[RPBE on r²SCAN geometries] β-Si3N4(0001) with 6.0 NH2 and 6.0 NH per nm², after 4.0 exchanges per nm² of NH2 for F, one impact of a neutral 50 eV Ar atom, incident along the normal, on a line that passes 1.43 Å from F 0.2 Å below the top and 1.64 Å from H 0.8 Å below the top, slab at 0 K (remark: not checked against measurements; a longer run might end differently; one trajectory, not a mean): permanent energy change from the Ar impact (relaxed slab with the Ar and any ejected species at rest, vs. untouched slab and free projectile) = 9.12 eV
[DFT (r2SCAN)] Si(100)-(2×1), with one H on each dimer atom, after adding 5.1 HF per nm², one impact of a neutral 25 eV Ar atom, incident along the normal, on a line that passes 1.55 Å from F 0.4 Å above the top and 1.44 Å from Si 0.5 Å below the top, slab at 0 K (remark: not checked against measurements; a longer run might end differently; one trajectory, not a mean): permanent energy change of the relaxed substrate and any sputtered or scattered species at rest, referenced to the unbombarded substrate and free projectile = 0.62 eV